Within r2SCAN, rhombohedral YOF (space group R-3m) is found to have a mean on site force constant (Y) of 236 N/m, a mean on site force constant (O) of 185 N/m and a mean on site force constant (F) of 99 N/m.
Within r2SCAN+U, BiMnVO$_{5}$ (space group P$\bar{1}$) is found to have a mean on site force constant (Bi) of 216 N/m, a mean on site force constant (Mn) of 133 N/m, a mean on site force constant (V) of 760 N/m and a mean on site force constant (O) of 207 N/m.
Within r2SCAN, Zn4B6O12Se (space group I-43m) is found to have a mean on site force constant (Zn) of 187 N/m, a mean on site force constant (B) of 478 N/m, a mean on site force constant (O) of 397 N/m and a mean on site force constant (Se) of 186 N/m.
MgB$_{2}$O$_{4}$ (space group Pbcn) was studied in r2SCAN, where its mean on site force constant (Mg) equals 159 N/m, its mean on site force constant (B) equals 653 N/m and its mean on site force constant (O) equals 417 N/m.
AcOBr (space group P4/nmm) was studied in r2SCAN, where its mean on site force constant (Ac) equals 175 N/m, its mean on site force constant (O) equals 124 N/m and its mean on site force constant (Br) equals 49 N/m.
Ga$_{4}$SnO$_{7}$ (space group Pmn2$_{1}$) was studied in r2SCAN, where its mean on site force constant (Ga) equals 376 N/m, its mean on site force constant (Sn) equals 146 N/m and its mean on site force constant (O) equals 251 N/m.
La$_{5}$CuBi$_{3}$ (space group P6$_{3}$/mcm) was studied in r2SCAN+rVV10, where its mean on site force constant (La) equals 69 N/m, its mean on site force constant (Cu) equals 37 N/m and its mean on site force constant (Bi) equals 75 N/m.
HfRh$_{3}$B (space group Pm$\bar{3}$m) was studied in r2SCAN, where its mean on site force constant (Hf) equals 106 N/m, its mean on site force constant (Rh) equals 183 N/m and its mean on site force constant (B) equals 242 N/m.
Within r2SCAN, SrCuCrS$_{3}$ (space group Cmcm) is found to have a mean on site force constant (Sr) of 71 N/m, a mean on site force constant (Cu) of 88 N/m, a mean on site force constant (Cr) of 123 N/m and a mean on site force constant (S) of 119 N/m.
Within r2SCAN, WCoP$_{2}$ (space group P6$_{3}$/mmc) is found to have a mean on site force constant (W) of 321 N/m, a mean on site force constant (Co) of 167 N/m and a mean on site force constant (P) of 229 N/m.
C9H14AgN5S3 (space group P63/m) was studied in r2SCAN+rVV10, where its mean on site force constant (Ag) equals 26 N/m, its mean on site force constant (C) equals 805 N/m, its mean on site force constant (N) equals 691 N/m, its mean on site force constant (H) equals 241 N/m and its mean on site force constant (S) equals 213 N/m.
Ba(SCN)Cl·H2O (space group Pnma) was studied in r2SCAN+rVV10, where its mean on site force constant (Cl) equals 46 N/m.